Computed values

Compound	System	Method	Remark	Result
amorphous In-Ga-O with In:Ga = 2:1	O atom (neighbours Ga at 1.82 Å (which has 4 O), In at 2.17 Å (6 O), Ga at 2.23 Å (6 O), In at 2.28 Å (6 O)), defect-free, quenched sample 5, rearranged to a lower form, 1 eV broadening, energy scale calibrated to ZnO's measured peak	LAK with a full core hole on r2SCAN geometries	such values missed their lab check; a learned potential made the glass	oxygen K-edge XAS onset (0.25 Mb cross-section threshold) 532.36 eV; center of gravity of the O K-edge absorption from 528 to 548 eV 538.26 eV; O K-edge NEXAFS peak position (1st of 3) 535.0 eV; O K-edge absorption peak energy (2nd of 3 peaks) 537.2 eV; O K-edge XANES peak position (peak 3 of 3) 540.2 eV
amorphous mixed oxide of indium, gallium and zinc in the atomic proportions 2:3:1	O atom (neighbours Ga at 1.82 Å (which has 4 O), Ga at 1.91 Å (5 O), In at 2.17 Å (6 O)), defect-free, quenched sample 6, 1 eV broadening, energy scale calibrated to ZnO's measured peak	r2SCAN with a full core hole	such values missed their lab check; a learned potential made the glass	oxygen K-edge XAS onset (0.25 Mb cross-section threshold) 532.56 eV; center of gravity of the O K-edge absorption from 528 to 548 eV 538.92 eV; O K-edge NEXAFS peak position (1st of 2) 533.9 eV; O K-edge absorption peak energy (2nd of 2 peaks) 539.2 eV
a-InGaZnO4 obtained at a quenching rate of 3 K ps⁻¹	O atom (neighbours Ga at 1.81 Å (which has 4 O), In at 2.05 Å (5 O), In at 2.13 Å (6 O)), defect-free, quenched sample 7, 1 eV broadening, energy scale calibrated to ZnO's measured peak	LAK with a full core hole on r2SCAN geometries	such values missed their lab check; a learned potential made the glass	oxygen K-edge XAS onset (0.25 Mb cross-section threshold) 531.88 eV; center of gravity of the O K-edge absorption from 528 to 548 eV 538.36 eV; O K-edge NEXAFS peak position (1st of 2) 536.0 eV; O K-edge absorption peak energy (2nd of 2 peaks) 539.5 eV
amorphous In-Zn-O with In:Zn = 1:2	O atom (neighbours Zn at 1.93 Å (which has 4 O), Zn at 1.96 Å (4 O), In at 2.16 Å (6 O), Zn at 2.28 Å (5 O); 3.98 Å from the defect) at an O vacancy (charge 0; the missing O was bonded to 1 In and 3 Zn; nearest metals Zn at 1.5 Å, Zn at 1.7 Å, Zn at 1.8 Å, In at 2.8 Å and In at 2.9 Å), 1 eV broadening, energy scale calibrated to ZnO's measured peak	LAK with a full core hole on r2SCAN geometries	such values missed their lab check; a learned potential made the glass	oxygen K-edge XAS onset (0.25 Mb cross-section threshold) 531.79 eV; center of gravity of the O K-edge absorption from 528 to 548 eV 538.37 eV; oxygen K-shell absorption peak energy E_p (only peak) 533.8 eV
amorphous Ga-Zn-O with Ga:Zn = 1:1	O atom (of a hydroxyl; neighbours Zn at 1.95 Å (which has 4 O), Zn at 1.95 Å (4 O), Zn at 2.35 Å (4 O); H at 0.970 Å; 0.97 Å from the defect) at interstitial H (charge +1; as a hydroxyl; nearest metals Zn at 2.3 Å, Zn at 2.4 Å, Zn at 2.5 Å, Zn at 2.8 Å and Zn at 3.2 Å), 1 eV broadening, energy scale calibrated to ZnO's measured peak	LAK with a full core hole on r2SCAN geometries	such values missed their lab check; a learned potential made the glass	oxygen K-edge XAS onset (0.25 Mb cross-section threshold) 533.59 eV; center of gravity of the O K-edge absorption from 528 to 548 eV 539.20 eV; O K-edge NEXAFS peak position (1st of 2) 536.7 eV; O K-edge absorption peak energy (2nd of 2 peaks) 547.2 eV
amorphous In-Zn-O with In:Zn = 5:1	O atom (neighbours Zn at 2.08 Å (which has 4 O), In at 2.18 Å (5 O), In at 2.20 Å (6 O), In at 2.35 Å (6 O)), defect-free, quenched sample 2, 1 eV broadening, energy scale calibrated to ZnO's measured peak	r2SCAN with a full core hole	such values missed their lab check; a learned potential made the glass	oxygen K-edge XAS onset (0.25 Mb cross-section threshold) 531.08 eV; center of gravity of the O K-edge absorption from 528 to 548 eV 538.18 eV; O K-edge NEXAFS peak position (1st of 2) 533.0 eV; O K-edge absorption peak energy (2nd of 2 peaks) 537.7 eV
amorphous In-Zn-O with In:Zn = 2:1	O atom (of a hydroxyl; neighbours Zn at 2.04 Å (which has 4 O), In at 2.21 Å (6 O), In at 2.27 Å (5 O); H at 0.981 Å; 0.98 Å from the defect) at interstitial H (charge +1; as a hydroxyl; nearest metals Zn at 2.4 Å, Zn at 2.5 Å, In at 2.6 Å, In at 2.7 Å and In at 2.9 Å), 1 eV broadening, energy scale calibrated to ZnO's measured peak	r2SCAN with half a core hole	such values missed their lab check; a learned potential made the glass	oxygen K-edge XAS onset (0.25 Mb cross-section threshold) 533.83 eV; center of gravity of the O K-edge absorption from 528 to 548 eV 539.74 eV; O K-edge NEXAFS peak position (1st of 3) 536.8 eV; O K-edge absorption peak energy (2nd of 3 peaks) 539.5 eV; O K-edge XANES peak position (peak 3 of 3) 545.6 eV
amorphous Ga-Zn-O with Ga:Zn = 2:1	O atom (neighbours Ga at 1.86 Å (which has 4 O), Ga at 1.90 Å (4 O), Zn at 2.08 Å (4 O), Zn at 2.11 Å (4 O)), defect-free, quenched sample 2, 1 eV broadening, energy scale calibrated to ZnO's measured peak	r2SCAN with half a core hole	such values missed their lab check; a learned potential made the glass	oxygen K-edge XAS onset (0.25 Mb cross-section threshold) 532.95 eV; center of gravity of the O K-edge absorption from 528 to 548 eV 539.29 eV; O K-edge NEXAFS peak position (1st of 3) 534.7 eV; O K-edge absorption peak energy (2nd of 3 peaks) 536.9 eV; O K-edge XANES peak position (peak 3 of 3) 539.2 eV
amorphous In-Ga-Zn oxide (In:Ga:Zn = 2:1:3)	O atom (neighbours Zn at 1.92 Å (which has 4 O), In at 2.04 Å (5 O), In at 2.06 Å (6 O)), defect-free, quenched sample 1, 1 eV broadening, energy scale calibrated to ZnO's measured peak	r2SCAN with half a core hole	such values missed their lab check; a learned potential made the glass	oxygen K-edge XAS onset (0.25 Mb cross-section threshold) 531.08 eV; center of gravity of the O K-edge absorption from 528 to 548 eV 538.75 eV; O K-edge NEXAFS peak position (1st of 3) 534.4 eV; O K-edge absorption peak energy (2nd of 3 peaks) 536.3 eV; O K-edge XANES peak position (peak 3 of 3) 538.9 eV
amorphous In-Zn-O with In:Zn = 1:5	O atom (neighbours Zn at 1.97 Å (which has 4 O), Zn at 2.01 Å (5 O), Zn at 2.01 Å (4 O), In at 2.21 Å (5 O)), defect-free, quenched sample 4, 1 eV broadening, energy scale calibrated to ZnO's measured peak	r2SCAN with half a core hole	such values missed their lab check; a learned potential made the glass	oxygen K-edge XAS onset (0.25 Mb cross-section threshold) 531.43 eV; center of gravity of the O K-edge absorption from 528 to 548 eV 538.74 eV; O K-edge NEXAFS peak position (1st of 2) 536.3 eV; O K-edge absorption peak energy (2nd of 2 peaks) 538.1 eV
amorphous Ga-Zn-O with Ga:Zn = 1:5	O atom (neighbours Zn at 1.93 Å (which has 4 O), Zn at 1.96 Å (4 O), Zn at 2.06 Å (5 O), Zn at 2.07 Å (5 O)), defect-free, quenched sample 2, 1 eV broadening, energy scale calibrated to ZnO's measured peak	LAK with a full core hole on r2SCAN geometries	such values missed their lab check; a learned potential made the glass	oxygen K-edge XAS onset (0.25 Mb cross-section threshold) 531.55 eV; center of gravity of the O K-edge absorption from 528 to 548 eV 538.72 eV; O K-edge NEXAFS peak position (1st of 4) 533.5 eV; O K-edge absorption peak energy (2nd of 4 peaks) 537.0 eV; O K-edge XANES peak position (peak 3 of 4) 540.5 eV; energy of the 4th of 4 peaks in the oxygen K-edge X-ray absorption spectrum 543.0 eV
amorphous Ga-Zn-O with Ga:Zn = 1:2	O atom (neighbours Zn at 1.83 Å (which has 3 O), Zn at 1.90 Å (4 O), Zn at 1.98 Å (4 O); 2.98 Å from the defect) at an O vacancy (charge +2; the missing O was bonded to 4 Zn; nearest metals Zn at 1.9 Å, Zn at 2.1 Å, Zn at 2.4 Å, Zn at 3.0 Å and Zn at 3.3 Å), 1 eV broadening, energy scale calibrated to ZnO's measured peak	LAK with a full core hole on r2SCAN geometries	such values missed their lab check; a learned potential made the glass	oxygen K-edge XAS onset (0.25 Mb cross-section threshold) 530.96 eV; center of gravity of the O K-edge absorption from 528 to 548 eV 538.57 eV; O K-edge NEXAFS peak position (1st of 4) 534.0 eV; O K-edge absorption peak energy (2nd of 4 peaks) 536.1 eV; O K-edge XANES peak position (peak 3 of 4) 542.0 eV; energy of the 4th of 4 peaks in the oxygen K-edge X-ray absorption spectrum 545.6 eV
amorphous Ga2O3 (a-Ga2O3)	O atom (neighbours Ga at 1.87 Å (which has 4 O), Ga at 1.91 Å (4 O), Ga at 1.92 Å (3 O); 3.22 Å from the defect) at an O vacancy (charge 0; the missing O was bonded to 3 Ga; nearest metals Ga at 1.4 Å, Ga at 1.7 Å, Ga at 2.5 Å, Ga at 3.3 Å and Ga at 3.4 Å), 1 eV broadening, energy scale calibrated to ZnO's measured peak	r2SCAN with half a core hole	such values missed their lab check; a learned potential made the glass	oxygen K-edge XAS onset (0.25 Mb cross-section threshold) 532.36 eV; center of gravity of the O K-edge absorption from 528 to 548 eV 539.29 eV; O K-edge NEXAFS peak position (1st of 3) 535.6 eV; O K-edge absorption peak energy (2nd of 3 peaks) 538.3 eV; O K-edge XANES peak position (peak 3 of 3) 546.0 eV
amorphous In-Ga oxide (In:Ga = 1:5)	O atom (neighbours Ga at 1.85 Å (which has 4 O), Ga at 1.92 Å (5 O), Ga at 1.98 Å (5 O)), defect-free, quenched sample 1, 1 eV broadening, energy scale calibrated to ZnO's measured peak	LAK with a full core hole on r2SCAN geometries	such values missed their lab check; a learned potential made the glass	oxygen K-edge XAS onset (0.25 Mb cross-section threshold) 532.36 eV; center of gravity of the O K-edge absorption from 528 to 548 eV 538.96 eV; O K-edge NEXAFS peak position (1st of 3) 534.2 eV; O K-edge absorption peak energy (2nd of 3 peaks) 538.6 eV; O K-edge XANES peak position (peak 3 of 3) 542.7 eV
amorphous mixed oxide of indium, gallium and zinc in the atomic proportions 4:2:3	O atom (neighbours In at 2.08 Å (which has 5 O), Zn at 2.17 Å (4 O), In at 2.17 Å (5 O), In at 2.23 Å (6 O); 2.51 Å from the defect) at an O vacancy (charge 0; the missing O was bonded to 1 In, 1 Ga and 2 Zn; nearest metals Ga at 1.5 Å, Zn at 1.7 Å, Zn at 2.1 Å, In at 2.4 Å and Zn at 3.4 Å), 1 eV broadening, energy scale calibrated to ZnO's measured peak	LAK with a full core hole on r2SCAN geometries	such values missed their lab check; a learned potential made the glass	oxygen K-edge XAS onset (0.25 Mb cross-section threshold) 531.19 eV; center of gravity of the O K-edge absorption from 528 to 548 eV 538.34 eV; O K-edge NEXAFS peak position (1st of 4) 533.1 eV; O K-edge absorption peak energy (2nd of 4 peaks) 538.1 eV; O K-edge XANES peak position (peak 3 of 4) 540.4 eV; energy of the 4th of 4 peaks in the oxygen K-edge X-ray absorption spectrum 542.2 eV
amorphous In-Ga-Zn oxide (In:Ga:Zn = 10:1:1)	O atom (neighbours Zn at 1.96 Å (which has 4 O), In at 2.15 Å (5 O), In at 2.27 Å (6 O), In at 2.33 Å (6 O); 2.14 Å from the defect) at an O vacancy (charge +2; the missing O was bonded to 2 In and 2 Zn; nearest metals Zn at 2.2 Å, In at 2.3 Å, In at 2.5 Å, Zn at 2.5 Å and In at 3.4 Å), 1 eV broadening, energy scale calibrated to ZnO's measured peak	r2SCAN with half a core hole	such values missed their lab check; a learned potential made the glass	oxygen K-edge XAS onset (0.25 Mb cross-section threshold) 530.92 eV; center of gravity of the O K-edge absorption from 528 to 548 eV 538.25 eV; O K-edge NEXAFS peak position (1st of 5) 533.0 eV; O K-edge absorption peak energy (2nd of 5 peaks) 534.7 eV; O K-edge XANES peak position (peak 3 of 5) 536.7 eV; energy of the 4th of 5 peaks in the oxygen K-edge X-ray absorption spectrum 539.1 eV